Simulation summary

rhombohedral Na2TiMoO6 (sodium titanium molybdenum oxide) [R3, no. 146], +1.5% isotropic strain within the (0001) plane
functional: rev-vdW-DF2
remark: doubtful
hole effective mass m_h* harmonically averaged over directions: 2.504 m_0

tetragonal Hf2ZrO6 (hafnium zirconium oxide) [I4/mmm, no. 139], under 4 GPa
functional: DFT-PBEsol
remark: doubtful
hole effective mass m_h* harmonically averaged over directions: 0.704 m_0

SnSe (tin selenide), free-standing 2D crystal, ε_biax = +1% in plane
functional: revPBE
hole effective mass m_h* harmonically averaged over directions: 0.285 m_0
strain-induced change in total energy: 1.086 meV per atom
mean in-plane stress (σ_xx + σ_yy)/2 (negative in compression): 0.364 N/m

orthorhombic Cd3F2Br2Cl2 [Fmmm, no. 69], +1% uniaxial strain parallel to [001]
functional: DFT (LDA)
remark: doubtful
hole effective mass m_h* harmonically averaged over directions: 0.697 m_0

Sn2GeSiO8 [P2/m]
functional: DFT-PBEsol
hole effective mass m_h* harmonically averaged over directions: 1.369 m_0
Hill shear modulus: 115.2 GPa
Young's modulus (Voigt–Reuss–Hill average): 295.3 GPa
Voigt-Reuss-Hill Poisson ratio ν_VRH: 0.281
v_L (polycrystal): 7.801 km s⁻¹

GeZrO4 [P-4m2]
functional: DFT-PBE
remark: doubtful
hole effective mass m_h* harmonically averaged over directions: 1.573 m_0

monoclinic SnSi2O6 [C2, no. 5], (001) biaxial strain, ε_∥ = -2.4%, ε_⊥ = 0
functional: vdW-DF-cx
hole effective mass m_h* harmonically averaged over directions: 2.843 m_0
strain-induced change in total energy: 4.601 meV per atom
mean in-plane stress σ_∥ (positive = tensile): -2.331 GPa

Si2GeO6 [C222], -2.4% biaxial strain in the (001) plane, other dimensions held
functional: DFT-PBE
remark: doubtful
hole effective mass m_h* harmonically averaged over directions: 2.529 m_0
strain-induced change in total energy: 13.96 meV per atom

nitratine (NaNO3) [R-3c, no. 167], under 4 GPa
functional: DFT-PBEsol
remark: doubtful
hole effective mass m_h* harmonically averaged over directions: 6.377 m_0

monoclinic ordered AlP0.75Sb0.25 [Cm, no. 8]
functional: LAK
remark: doubtful
hole effective mass m_h* harmonically averaged over directions: 0.313 m_0

rhombohedral ordered MgSn0.5Ge0.5O3 [R3, no. 146]
functional: DFT-PBE
hole effective mass m_h* harmonically averaged over directions: 2.097 m_0
Hill shear modulus: 94.86 GPa
Young's modulus (Voigt–Reuss–Hill average): 239.2 GPa
elastic stiffness coefficient c11: 303.5 GPa
elastic stiffness coefficient c12: 113.4 GPa

trigonal ordered InSe0.5S0.5 [P-3m1, no. 164]
functional: PBE+D4
hole effective mass m_h* harmonically averaged over directions: 0.165 m_0

monoclinic LiScAs2O7 [C2, no. 5], -1.2% uniaxial strain parallel to [100]
functional: DFT-PBE
remark: doubtful
hole effective mass m_h* harmonically averaged over directions: 3.711 m_0

GaP (gallium phosphide), +2.4% isotropic strain within the (001) plane
functional: DFT-PBE
hole effective mass m_h* harmonically averaged over directions: 0.177 m_0
strain-induced change in total energy: 9.158 meV per atom
mean in-plane stress σ_∥ (positive = tensile): 2.953 GPa
measured: unstrained GaP (zincblende, F-43m): hole mass = 0.5 m_e (300 K)

Zr3HfO8 [P4/mmm], at 1.5 GPa
functional: DFT (r2SCAN)
hole effective mass m_h* harmonically averaged over directions: 0.718 m_0

Cd3Mg3P4 [P-42m]
functional: DFT-PBEsol
remark: doubtful: the gap is so narrow that the bands may be inverted
hole effective mass m_h* harmonically averaged over directions: 0.117 m_0

trigonal In3AlGa2P3As3 [P31c, no. 159]
functional: DFT (r2SCAN)
hole effective mass m_h* harmonically averaged over directions: 0.185 m_0
relative energy vs. the P31m ordering with 67% heteroatomic pairs: -0.072 meV per atom

tetragonal ordered Sn0.1Si0.4Ge0.5 [I-4m2, no. 119]
functional: DFT-PBE
remark: doubtful: the gap is so narrow that the bands may be inverted
hole effective mass m_h* harmonically averaged over directions: 0.090 m_0

rhombohedral LuTeF [R-3m, no. 166]
functional: DFT-PBE
hole effective mass m_h* harmonically averaged over directions: 0.251 m_0

orthorhombic Ba3ZrHf2O9 (barium zirconium hafnium oxide) [Cmmm, no. 65]
functional: DFT-PBE
remark: doubtful
hole effective mass m_h* harmonically averaged over directions: 1.212 m_0

rhombohedral LiBrF6 [R-3, no. 148]
functional: vdW-DF-C09
remark: doubtful: it relaxed to a cell whose proportions differ from the given one's by over 8%
hole effective mass m_h* harmonically averaged over directions: 3.735 m_0
elastic stiffness coefficient c11: 26.18 GPa
elastic stiffness coefficient c12: 15.52 GPa
elastic stiffness coefficient c13: 19.19 GPa
elastic stiffness coefficient c33: 59.74 GPa

Zn2GaAl3O8 [Cm], +2% uniaxial strain along [010]
functional: DFT (LDA)
remark: doubtful
hole effective mass m_h* harmonically averaged over directions: 1.461 m_0

tetragonal ordered MgS0.4Se0.2Te0.4 [I-4m2, no. 119]
functional: DFT-PBE
hole effective mass m_h* harmonically averaged over directions: 0.747 m_0
Hill shear modulus: 15.24 GPa
Young's modulus (Voigt–Reuss–Hill average): 40.94 GPa
elastic stiffness coefficient c11: 70.94 GPa
elastic stiffness coefficient c12: 25.73 GPa

orthorhombic ZrSi3O8 [Immm, no. 71]
functional: DFT (r2SCAN)
hole effective mass m_h* harmonically averaged over directions: 1.607 m_0